We ran AM05 on YLuTa2N4 (P-3m1) (1 + 1 superlattice) (remark: doubtful: it includes the strain energy of another functional's geometry) and found that its formation enthalpy is -1.78 eV atom⁻¹.

When FeIr2Co (P4/mmm) is calculated with r2SCAN+rVV10 (remark: doubtful), the formation enthalpy is 0.02 eV atom⁻¹.

When trigonal ordered Si0.5Ge0.5S2 (#164) (superlattice with a 1 + 1 repeat) is calculated with TM (remark: doubtful: it includes the strain energy of another functional's geometry), the formation enthalpy is -0.53 eV atom⁻¹.

We ran GGA-PBEsol on tetragonal Ru1 Ta1 (#129) and found that its formation enthalpy is -0.15 eV atom⁻¹.

When AlB2-type ZrB2 is calculated with DFT-LDA, the formation enthalpy is -1.14 eV atom⁻¹. When it is measured, the formation enthalpy is -78 kcal/mol (hexagonal).

When monoclinic Ag1 Co2 Rh2 Ru1 (#6) (superlattice with a 2 + 2 repeat) is calculated with GGA-PBEsol, the formation enthalpy is 0.22 eV atom⁻¹.

We ran PET-MAD-S 1.6 (machine-learned potential) on hexagonal As2 Cd1 Fr2 Zn1 (#187) (superlattice with a 1 + 1 repeat) and found that its formation enthalpy is -0.48 eV atom⁻¹.

We ran HSE on Nb2IrPtSi2 (P21/c) (2 + 2 superlattice) and found that its formation enthalpy is -1.00 eV atom⁻¹.

When tetragonal Cu2 Mg1 Se4 Sn1 (#111) is calculated with rSCAN (remark: doubtful: it includes the strain energy of another functional's geometry), the formation enthalpy is -0.61 eV atom⁻¹.

When orthorhombic Sn2 Ta3 Zr1 (#42) is calculated with LAK (remark: doubtful: it includes the strain energy of another functional's geometry), the formation enthalpy is 0.17 eV atom⁻¹.

When CaLiGa3 (I-4m2) is calculated with GGA-PBEsol, the formation enthalpy is -0.44 eV atom⁻¹.

When RuNi (P4/nmm) is calculated with r²SCAN, the formation enthalpy is 0.14 eV atom⁻¹.

We ran HSE on CaLaCu2Ge4 (Amm2) and found that its formation enthalpy is -0.55 eV atom⁻¹.

When L12 TiPt3 is calculated with OFR2 (remark: doubtful: it includes the strain energy of another functional's geometry), the formation enthalpy is -0.89 eV atom⁻¹.

When a 2D form of In1 Sb2 Te4 is calculated with optPBE-vdW, the formation enthalpy is -0.11 eV atom⁻¹.

We ran MS-PBEl on hexagonal Al1 Pd2 Ti1 (#194) (remark: doubtful: it includes the strain energy of another functional's geometry) and found that its formation enthalpy is -0.78 eV atom⁻¹.

When bromargyrite (AgBr) is calculated with GGA-PBEsol, the formation enthalpy is -0.38 eV atom⁻¹. In the lab, it shows a formation enthalpy of -100 kJ/mol (NaCl type).

We ran r²SCAN on trigonal Ag1 Bi2 Hg1 Sr2 (#156) (superlattice with a 1 + 1 repeat) (remark: doubtful: it relaxed to a cell whose proportions differ from the given one's by over 8%) and found that its formation enthalpy is -0.65 eV atom⁻¹.

We ran GGA-PBEsol on orthorhombic Bi2 Cl2 O4 Pb1 Sn1 (#38) and found that its formation enthalpy is -1.34 eV atom⁻¹.

We ran r²SCAN on cubic ordered Ni3Si0.5Ge0.5 (#225) (superlattice with a 1 + 1 repeat) and found that its formation enthalpy is -0.35 eV atom⁻¹.

When Mn2Mo2Fe (P4/m) (1 + 1 superlattice) is calculated with SevenNet-l3i5 (machine-learned potential), the formation enthalpy is 0.04 eV atom⁻¹.

When tetragonal Ba2 Mo1 O8 W1 (#82) (superlattice with a 1 + 1 repeat) is calculated with GGA-PBEsol, the formation enthalpy is -2.64 eV atom⁻¹.

We ran r²SCAN on monoclinic P5 Sb1 (#8) (remark: doubtful: it includes the strain energy of another functional's geometry) and found that its formation enthalpy is 0.14 eV atom⁻¹.

When trigonal Al1 Ga1 Mg2 Pt2 (#164) (superlattice with a 2 + 2 repeat) is calculated with GGA-PBEsol, the formation enthalpy is -0.73 eV atom⁻¹.